ReMoS4 (rhenium molybdenum sulfide), 2D form | DFT-PBEsol | D(E) averaged from about 0.2 eV below to about 0.2 eV above EF 0.494 states/eV per atom
C2 Si1 Ti1 [R3m] | PET-OMat-S (machine-learned potential) | Hill shear modulus 66.80 GPa | E_VRH 177.4 GPa | elastic modulus C11 316.5 GPa | elastic modulus C12 99.66 GPa | elastic modulus C13 92.51 GPa | elastic modulus C33 347.7 GPa
SrAl2ZrO6 (strontium aluminum zirconium oxide) [P4/mmm] | DFT-r2SCAN | me* 0.65 m_0
TlGaS2 (thallium gallium sulfide) [P-6m2] | PBE+D3(BJ) | E_f -0.4 eV per atom
Cd3SeTe2 [C222], -3% biaxial strain in the (100) plane | DFT-PBE | D(E) averaged from about 0.2 eV below to about 0.2 eV above EF 0.008 states/eV per atom | E(ε) − E(0) 11.49 meV/atom | average of the two in-plane principal stresses (tension taken as positive) -1.990 GPa
zinc-blende GaP, +2% biaxial strain parallel to (110) | revPBE | calculated smallest direct gap 1.579 eV [experimental value: unstrained GaP (F-43m): smallest direct gap 2.74 eV (gap at the Γ point)]
Cd2Zn6SeS5Te2 [Cmm2] | PBE+D3 | me* 0.12 m_0
SnS (tin sulfide) [Pnma], -2.4% biaxial strain parallel to (010) | SevenNet-0 (machine-learned potential) | E(ε) − E(0) 3.178 meV/atom | average of the two in-plane principal stresses (tension taken as positive) -0.878 GPa